r2SCAN+rVV10 predicts that Sb substituting for Sn in K2PbSn2Se4 in C2/m (1 in 12) (remark: doubtful) has a ΔE_sub of 1.22 eV.
hybrid DFT (HSE06) gives YCuSnS3 in Ama2 an onset of the high-absorption region (α ≥ 10/μm) of 3.115 eV, a reflectance (589 nm) of 25.87 %, a n(589 nm) of 3.070, an extinction coefficient at 589 nm of 0.000, a n(193 nm) of 2.159 and an extinction coefficient at 193 nm of 1.926.
DFT-PBEsol predicts that Fe substituting for Pt in CsHPtF6 in C2 (1 in 4) has a total spin moment ms of the cell of 4 μ_B and a largest atomic spin magnetic moment of 2.999 μ_B.
DFT-PBEsol gives the MoN2Zr (10-10) surface in P31m, trigonal (6.0 Å thin film) a surface energy of 3.25 J/m^2.
DFT (LDA) gives a Sc_Zr center in I6RuZr in P31m, trigonal (substituted fraction x = 1/6) a total spin moment ms of the cell of 1 μ_B and a largest atomic spin magnetic moment of 0.228 μ_B.
DFT (r2SCAN) gives a neutral Ba vacancy in Ba2CaIn2Sb4 in C2/m (36-atom cell) a density of states N(E) averaged over approximately EF ± 0.4 eV of 0.182 states/eV per atom.
r2SCAN+SOC predicts that YTlGeBr6 in P312 (remark: doubtful) has an electron effective mass m* of 1.13 m_0.
DFT (r2SCAN) predicts that a Nb_Pd[0] center in GeNbPd in P-62m, hexagonal (27-atom simulation cell, with respect to the elemental phases) has a defect formation enthalpy ΔHf of -0.20 eV.